Calculated properties

At the r2SCAN meta-GGA level, hexagonal CrGe$_3$Sm (10$\bar{1}$0) (P6$_3$/mmc) (terminated by Ge over Sm) shows a mean E$_{surf}$ of 1.03 J/m^2 and a mean direction-averaged surface stress (tensile positive) of 3.1 N/m.
At the r2SCAN meta-GGA level, cubic GaNi$_2$O$_4$ (100) (Fd$\bar{3}$m) (terminated by Ga over Ni$_2$O$_4$ and, on the other side, terminated by Ni$_2$O$_4$ over Ga) shows a mean E$_{surf}$ of 1.32 J/m^2 and a mean direction-averaged surface stress (tensile positive) of -0.4 N/m.
According to r2SCAN meta-GGA, tetragonal GeTiY (101) (I4/mmm) (terminated by Ge over Ti and, on the other side, terminated by Y over Ti) has a mean E$_{surf}$ of 1.78 J/m^2 and a mean direction-averaged surface stress (tensile positive) of 1.3 N/m.
According to r2SCAN+rVV10, trigonal CsCu$_3$S$_2$ (10$\bar{1}$3) (P$\bar{3}$m1) (terminated by a half-occupied layer of CsCu$_2$ over S) has a mean E$_{surf}$ of 0.44 J/m^2, an occupied surface-state level above the bulk VBM of 0.32 eV and a mean direction-averaged surface stress (tensile positive) of 0.4 N/m.